α-cristobalite SiO2(101) surface with 4.9 single silanol groups per nm², band of the antisymmetric Hf-O stretch of O bonded to C and Hf (one mode per cell) at the reacting site after the step O-Hf(OMe)3* → O-HfH(OMe)2* + H2C=O (earlier: Hf(OMe)4 monomer binds at O-H and loses OMe as MeOH), 1.6 nm² per periodic cell | r2SCAN+rVV10 (remark: the product may have lower forms; less sure, as it couples to atoms that were held) | relative weight of the specified vibration in the band: 61 %